{"compound": "monoclinic AsGa₂InP₂ (010) surface", "space_group": "Cm", "system": "film thickness 8.0 Å", "method": "PBEsol", "theoretical lowest direct band-gap energy E_dir [eV]": 1.231}
{"compound": "orthorhombic cobalt gold silicide (CoAuSi₂)", "space_group": "Pmn2₁", "system": "Cu_{Au}, with 12.5% copper", "method": "LDA", "DOS within ~0.4 eV of EF [states/eV per atom]": 0.368}